First-principles data

a Ga vacancy near the interface of Al2O3 on GaN(0001) (1.6 Å into the GaN from interface 2, the N face, (000-1), of GaN against Al2O3, at a site bonded to 4 N) was studied in HSE06 (remark: one site in one model; the defect moves or rebonds away from this site; not converged with the cell's size; this method missed its lab check), where its trap energy E$_{T}$ − E$_{V}$ for the +4/+3 transition, with respect to the GaN valence band equals 0.44 eV, its depth of the (+4/+3) level below the GaN conduction band minimum equals 2.77 eV, its ε(+4/+3) − E$_{VBM}$, a-Al$_{2}$O$_{3}$ equals 1.89 eV and its trap level (+4/+3) below E$_{C}$ of a-Al$_{2}$O$_{3}$ equals 3.54 eV.